| formula | space group | system | theory | result |
|---|---|---|---|---|
| Ga7AlO12 | P-1 | (010) surface, ending in O over Ga, O and Ga | r2SCAN | surface energy 1.63 J/m2 |
| half-Heusler PdMgSb | F-43m, cubic | (100) face, outermost layer half a plane of Pd, subsurface MgSb | r2SCAN | work function 4.30 eV |
| orthorhombic strontium terbium aluminum selenide Sr2TbAlSe5 | Cmc21, orthorhombic | Li substituting for Sr (Li_Sr), Wyck. 4a, frac. coords. 0 0.12 0 | r²SCAN+rVV10 with HSE06 band edges | zero phonon line (electron capture at charge 0) 1.98 eV; relaxation energy (electron capture at charge 0) 0.46 eV; mean phonon energy (electron capture at charge 0) 21 meV; lower bound on the Huang Rhys factor (electron capture at charge 0) 22.2; classical barrier to nonradiative capture (electron capture at charge 0) 1.24 eV; emission peak if radiative (electron capture at charge 0) 1.51 eV |
| SnO(SO4) | C2/c | (010) surface, ending in 2 O over S, 2 O, O and 2 Sn | r2SCAN | filled surface states above valence top 1.84 eV; empty surface states below conduction bottom 0.14 eV; tensile surface stress averaged over directions 0.5 N/m |